- C14 ScFe2, +2% biaxial strain in the (0001) plane: TPSS density of states within about 0.4 eV of the Fermi energy 0.895 states/eV per atom, spin polarisation near the Fermi level 1.53 %, largest local magnetic moment (spin contribution) 1.721 Bohr magnetons